compound	system	functional	remark	result
Si(111) surface terminated by one H per top-layer Si, after replacement of 7.8 per nm² of the H by Br	one impact of a neutral 25 eV Ar atom, incident along the normal, aimed at a point 0.1 Å from the highest Si atom, on a line that passes 0.10 Å from Br 2.2 Å above the top and 0.10 Å from Si at the top, slab at 0 K	r²SCAN molecular dynamics	one trajectory, not a mean	final Ek(remaining atoms) at t = 468 fs 2.52 eV; potential energy change at the end of the simulation (468 fs) 9.21 eV; energy lost to the surrounding solid (modeled as damping) by the end of the simulation at 468 fs 8.61 eV
clean (100) surface of copper	one impact of a neutral 25 eV Ar atom, incident along the normal, on a line that passes 0.95 Å from Cu at the top and 1.75 Å from Cu at the top, slab at 0 K	r²SCAN molecular dynamics	one trajectory, not a mean	final Ek(remaining atoms) at t = 213 fs 5.93 eV; potential energy change at the end of the simulation (213 fs) 6.44 eV; energy lost to the surrounding solid (modeled as damping) by the end of the simulation at 213 fs 9.27 eV
clean (110) surface of molybdenum	one impact of a neutral 75 eV Ar atom, incident along the normal, on a line that passes 0.87 Å from Mo at the top and 0.84 Å from Mo 2.1 Å below the top, slab at 0 K	r²SCAN molecular dynamics	one trajectory, not a mean	final Ek(remaining atoms) at t = 392 fs 8.76 eV; potential energy change at the end of the simulation (392 fs) 23.24 eV; energy lost to the surrounding solid (modeled as damping) by the end of the simulation at 392 fs 40.58 eV
rearranged form of bare β-Si3N4(0001)	one impact of a neutral 50 eV Ar atom, incident at 30° from the normal, on a line that passes 0.99 Å from N 1.7 Å below the top and 1.98 Å from Si 1.9 Å below the top, slab at 0 K	r²SCAN molecular dynamics	one trajectory, not a mean	final Ek(remaining atoms) at t = 440 fs 5.69 eV; potential energy change at the end of the simulation (440 fs) 5.65 eV; energy lost to the surrounding solid (modeled as damping) by the end of the simulation at 440 fs 34.07 eV